First-principles data

HSE06 run on m-ZrO2, zirconium-site osmium, charge 0, spin 1, about C1 symmetry, nucleus: O with 3 Zr at 2.07 to 2.15 Å, 2.81 Å from the atom with the most spin finished: net p spin on the atom (in its PAW sphere) = 0.018 electrons
HSE06 ΔSCF on r²SCAN+rVV10 geometries run on α-cristobalite SiO2(101) with 4.9 single silanols per nm², N atom (in C6H17N3Zr; bonded to 2 C and Zr; accepting an H bond from O) of the adsorbed product of the step O-Zr(NMe2)3* + O → O-Zr(NMe2)2(NMeCH2)* + OH (earlier: Zr(NMe2)4 binds at O-H and loses NMe2 as HNMe2), coverage 0.61 per nm² (remark: its lab check passed, but had no case like this; the product may have lower forms) finished: core-level N 1s binding energy (from the vacuum level of the adsorbate-free surface, calibrated to one measured line) = 403.74 eV
HSE06 run on Ge, chromium interstitial defect, at the measured lattice, charge +1, spin 5/2, about Td symmetry, nucleus: Ge with 4 Ge at 2.43 to 2.44 Å, 5.01 Å from the atom with the most spin, mean of 4 alike (remark: the isotropic part lacks core polarization) finished: principal ⁷³Ge hyperfine value (smallest in size) = -2.29 MHz, principal ⁷³Ge hyperfine value (middle in size) = -2.29 MHz, principal ⁷³Ge hyperfine value (largest in size) = -2.32 MHz
r²SCAN run on amorphous indium gallium oxide with an atomic In:Ga ratio of 1:2, Ga atom (bonded to 4 O; 2.76 Å from the defect) at an O vacancy (charge +2; the missing O was bonded to 2 Ga; nearest metals Ga at 1.9 Å, Ga at 2.7 Å, Ga at 2.8 Å, In at 2.8 Å and Ga at 3.1 Å) (remark: such values missed their lab check; a learned potential made the glass) finished: quadrupole coupling C_Q of ⁷¹Ga = 25.8 MHz, field-gradient asymmetry η = 0.06